{"formula": "non-crystalline InGaZnO4", "case": "O atom (neighbours Ga at 1.84 Å (which has 4 O), Zn at 1.92 Å (3 O), Zn at 1.94 Å (5 O); 2.42 Å from the defect) at interstitial H (charge 0; as H on metal; nearest metals Zn at 1.7 Å, Zn at 2.0 Å, Ga at 2.7 Å, Zn at 2.9 Å and In at 3.2 Å)", "xc": "HSE06 on r2SCAN geometries", "remark": "a learned potential made the glass; this form is never the stable one in HSE06", "net s spin on the atom (in its PAW sphere) [electrons]": 0.004, "net p spin on the atom (in its PAW sphere) [electrons]": 0.130}
{"formula": "amorphous Ga-Zn oxide (Ga:Zn = 1:1)", "case": "Ga atom (neighbours O at 1.81, 1.83, 1.83 and 1.89 Å; nearest metal Zn at 2.81 Å; 6.13 Å from the defect) at an O vacancy holding one H (charge 0; as H on metal; the missing O was bonded to 1 Ga and 2 Zn; nearest metals Zn at 1.5 Å, Zn at 2.1 Å, Ga at 2.7 Å, Ga at 3.0 Å and Ga at 3.4 Å)", "xc": "HSE06 on r2SCAN geometries", "remark": "a learned potential made the glass; this form is never the stable one in HSE06", "net s spin on the atom (in its PAW sphere) [electrons]": 0.004, "net p spin on the atom (in its PAW sphere) [electrons]": 0.004, "net d spin on the atom (in its PAW sphere) [electrons]": 0.001}
{"formula": "gallium zinc oxide (amorphous, 1 Ga per 5 Zn)", "case": "Ga atom (neighbours O at 1.84, 1.85 and 1.85 Å; nearest metal Zn at 3.13 Å; 1.65 Å from the defect) with the most spin in its sphere at an O vacancy (charge +1; the missing O was bonded to 2 Ga and 1 Zn; nearest metals Ga at 1.6 Å, Ga at 1.9 Å, Zn at 2.2 Å, Zn at 3.0 Å and Zn at 3.4 Å)", "xc": "LAK on r2SCAN geometries", "remark": "a learned potential made the glass; the structure isn't a minimum in HSE06; this form is never the stable one in HSE06", "net s spin on the atom (in its PAW sphere) [electrons]": 0.056, "net p spin on the atom (in its PAW sphere) [electrons]": 0.084, "net d spin on the atom (in its PAW sphere) [electrons]": 0.010}
{"formula": "a-InGaZnO (In:Ga:Zn = 1:1:2)", "case": "H atom (neighbours Zn at 1.67 Å (which has 3 O), Zn at 1.68 Å (4 O); nearest O at 2.91 and 2.95 Å) at an O vacancy holding one H (charge 0; as H on metal; the missing O was bonded to 1 In and 2 Zn; nearest metals Zn at 1.8 Å, Zn at 2.2 Å, Zn at 2.8 Å, In at 3.0 Å and Zn at 3.3 Å)", "xc": "DFT-r2SCAN", "remark": "a learned potential made the glass; it may ionize in a larger cell; this form is never the stable one in HSE06", "net s spin on the atom (in its PAW sphere) [electrons]": 0.008}
{"formula": "a-InGaZnO (In:Ga:Zn = 4:1:1)", "case": "In atom (neighbours O at 2.07, 2.08, 2.15 and 2.18 Å; nearest metal In at 3.16 Å; 1.89 Å from the defect) with the most spin in its sphere at an O vacancy holding one H (charge 0; as H on metal; the missing O was bonded to 3 In and 1 Ga; nearest metals In at 1.8 Å, In at 1.9 Å, In at 2.5 Å, In at 3.3 Å and In at 3.4 Å)", "xc": "LAK on r2SCAN geometries", "remark": "a learned potential made the glass; it may ionize in a larger cell; this form is never the stable one in HSE06", "net s spin on the atom (in its PAW sphere) [electrons]": 0.060, "net p spin on the atom (in its PAW sphere) [electrons]": 0.054, "net d spin on the atom (in its PAW sphere) [electrons]": 0.009}
{"formula": "indium gallium oxide (amorphous, 1 In per 1 Ga)", "case": "H atom (neighbours In at 1.85 Å (which has 4 O), In at 1.94 Å (4 O); nearest O at 2.70 and 2.71 Å) at an O vacancy holding one H (charge 0; as H on metal; the missing O was bonded to 3 In; nearest metals In at 1.9 Å, In at 2.1 Å, Ga at 3.2 Å, In at 3.3 Å and In at 3.5 Å)", "xc": "LAK on r2SCAN geometries", "remark": "a learned potential made the glass; it may ionize in a larger cell; this form is never the stable one in HSE06", "net s spin on the atom (in its PAW sphere) [electrons]": 0.002}
{"formula": "amorphous In-Zn oxide (In:Zn = 1:5)", "case": "In atom (neighbours O at 2.07, 2.07, 2.09, 2.12 and 2.50 Å; nearest metal Zn at 3.13 Å; 3.57 Å from the defect) at interstitial H (charge 0; as H on metal; nearest metals Zn at 1.7 Å, Zn at 1.7 Å, Zn at 2.6 Å, Zn at 2.8 Å and Zn at 2.9 Å)", "xc": "DFT-r2SCAN", "remark": "a learned potential made the glass; this form is never the stable one in HSE06", "net s spin on the atom (in its PAW sphere) [electrons]": -0.001, "net p spin on the atom (in its PAW sphere) [electrons]": -0.001, "net d spin on the atom (in its PAW sphere) [electrons]": 0.001}
{"formula": "amorphous Ga2O3", "case": "Ga atom (neighbours O at 1.81, 1.85, 1.87 and 1.96 Å; nearest metal Ga at 2.80 Å; 4.53 Å from the defect) at an O vacancy (charge +1; the missing O was bonded to 3 Ga; nearest metals Ga at 1.7 Å, Ga at 2.3 Å, Ga at 3.1 Å, Ga at 3.3 Å and Ga at 3.6 Å)", "xc": "DFT-r2SCAN", "remark": "a learned potential made the glass; this form is never the stable one in HSE06", "net s spin on the atom (in its PAW sphere) [electrons]": 0.002, "net p spin on the atom (in its PAW sphere) [electrons]": 0.004, "net d spin on the atom (in its PAW sphere) [electrons]": 0.002}